| compound | symmetry | case | method | remark | result |
|---|---|---|---|---|---|
| amorphous InGaZnO4 of low density (5.24 g/cm³) | - | O atom (neighbours Zn at 2.01 Å (which has 4 O), Zn at 2.01 Å (4 O), In at 2.15 Å (6 O), In at 2.24 Å (6 O); 2.38 Å from the defect) at an O vacancy (charge +2; the missing O was bonded to 2 In and 1 Zn; nearest metals In at 2.0 Å, In at 2.1 Å, Zn at 2.3 Å, Ga at 3.1 Å and Zn at 3.2 Å), 1 eV broadening, energy scale calibrated to ZnO's measured peak | LAK with a full core hole on r2SCAN geometries | not checked against measurements; a learned potential made the glass; includes a lasting rearrangement of the glass | peak absorption cross section at the oxygen K edge (1st peak out of 2) 1.19 Mb; O K-edge absorption cross section at the 2nd of 2 peaks 0.77 Mb |
| the gas-phase reaction CF3CHCHC(CF3)O → CF3CHCHCO + CF3 | - | - | r2SCAN+rVV10//PBE0-D3(BJ) | not checked against measurements | reaction enthalpy at 298 K 287.5 kJ/mol |
| reaction NH* → H* + N* on N/Ti-terminated TiN(100) | - | - | rev-vdW-DF2 | this method missed its lab check | intrinsic activation energy of the surface step, from the adsorbed reactant 2.23 eV |
| clean α-MoO3(010) surface | - | ligand transfer O* + Hhfac → O-H* + hfac*, which hands hfac to a top Mo atom (originally bonded to 6 O), A = 1.29 nm² per surface cell | r2SCAN+rVV10 | not checked against measurements; the slab may be too thin | pre-reaction adsorption energy, negative for a bound state -0.42 eV |
| β-Si3N4 | P63/m | C on Si's site next to C on Si's site, charge -1, spin 1/2, about C1 symmetry, nucleus: C with 3 N at 1.29 to 1.47 Å, part of the defect, 3.67 Å from the atom with the most spin | PBEsol on HSE06 geometries | this charge is never the stable one | isotropic ¹³C hyperfine coupling constant 3.80 MHz; dipolar ¹³C hyperfine coupling constant T (A∥ = a_iso + 2T) 4.50 MHz; Voronoi spin population of the atom 0.036 electrons |
| Hf0.5Zr0.5O2 (polar orthorhombic Pca2₁) doped with Sm on 6.25% of the cation sublattice and charge-balanced by vacancies on 1.56% of O sites | - | fully relaxed (zero stress), one Hf15Zr15Sm2O63 SQS realization, single ferroelectric domain, Voigt axes 1 ∥ long lattice vector and 3 ∥ P counted from fluorite | r2SCAN+rVV10 | - | clamped-ion piezoelectric constant e33 0.60 C/m²; internal-strain part of the piezoelectric stress constant e33 -2.17 C/m²; clamped-ion elastic constant C33 426 GPa |
| aqueous conversion of [Sn(C6H4O2)(OH)2(H2O)2] (octahedral, singlet, ligand bound by 2 phenolic O) to [Sn(C6H4O2)(OH)2(H2O)] (trigonal bipyramidal, singlet, ligand bound by 2 phenolic O) | - | balanced by liquid water; ligand, in any protonation state: catecholate | PBE0-D3(BJ)/SMD//B3LYP-D4 with no outer waters | not checked against measurements | standard-state Gibbs free energy change (25 °C) 13.5 kJ/mol |
| gaseous NiCl2(NH3) | - | name: amminedichloronickel | ωB97X-D3(BJ) | - | nickel–chlorine distance (centre to ligand) 2.136 Å; Ni-N internuclear distance 2.041 Å; angle Cl-Ni-Cl 160 deg; Cl–Ni–N valence angle 100 deg |
| dissociation of SeCl(NH2)⁺ into SeCl⁺ and NH2 in the gas phase | - | - | ωB97M-V//ωB97X-D3(BJ) | not checked against measurements | energy change on dissociation at 0 K 3.21 eV |
| t-phase HfO2 (P42/nmc) with 3.12% Mg (cation-site basis) and 1.56% compensating O vacancies (O-site basis) | - | ε_xx = ε_yy = +3% referred to the polar phase's (111) plane, this phase's own lowest-energy orientation, one SQS realization, Hf31MgO63 | LDA | the same calculation in r2SCAN+rVV10 missed its lab check; the tetragonal cell is distorted, and is tetragonal only on average | energy referenced to the polar Pca21 film 1.6 meV per formula unit |
| O2 on Si-terminated hexagonal MoSi2(10-11) | - | - | rev-vdW-DF2 | this method missed its lab check | E_ad (negative = bound) -2.85 eV; ΔE_f [H2O(g)/H2(g) reference] 2.00 eV |
| diamond cubic Si | - | Mg_Si, charge 0, spin 1, about C3v symmetry, nucleus: Si with 4 Si at 2.32 to 2.36 Å, 2.32 Å from the atom with the most spin, mean of 3 alike | PBEsol on HSE06 geometries | the isotropic part lacks core polarization | isotropic ²⁹Si hyperfine parameter A_iso 1.66 MHz; A_dip(²⁹Si) (A∥ = A_iso + 2A_dip) -0.81 MHz |